Computed values

## hafnium zirconium titanium selenide HfZrTiSe6 [P312, trigonal], at 1 GPa
BEEF-vdW results
atomic volume: 24.7 Å^3/atom

## Ba2Ga2Al2Se3S5 [P1]
HSE06 results
calculated band-gap energy: 3.42 eV

## Zr2Te3SeCl4 [Cm, monoclinic]
r2SCAN+D3(BJ) results
mean Se NN distance: 2.519 Å
mean Te NN distance: 2.634 Å

## LaYGaZn intermetallic [F-43m, cubic]
r²SCAN results
atomic volume: 24.8 Å^3/atom